DFT results

AgMn2GaTe4 in #121 / DFT (LDA) / net magnetization 0.0 μ_B/atom
CdSn2O5 in #63, cell parameters taken from ZnSn2O5 / DD-r2SCANH+SOC / theoretical minimum direct energy gap 3.984 eV
Ag2ZnSiSSe3 in Cm, -1.6% biaxial strain in the (100) plane / hybrid DFT (HSE06) / longest Se bond length in the first coordination shell 2.659 Å / ε⊥ (normal to the (100) plane) 1.402 %
Hf2ZrNbN4 in #156 / rev-vdW-DF2 / DOS within ~0.2 eV of EF 0.346 states/eV per atom
Cu4ZnAl in C2/m, +1.5% biaxial strain in the (100) plane / DFT-PBEsol / lowest optical phonon frequency at Γ (imaginary shown as negative) 119.4 1/cm
MgV2S6 in #12, biaxially strained by +3% in the (001) plane, cell otherwise fixed / SOGGA11-X / theoretical band gap 3.2 eV
ZrPbS3Se in #36 / HSE06+D3(BJ) / formation energy from the elements -1.0 eV/atom
Ca2Pt3Sb in R-3m / hybrid DFT (HSE06) (remark: doubtful: it includes the strain energy of another functional's geometry) / formation energy from the elements -1.0 eV/atom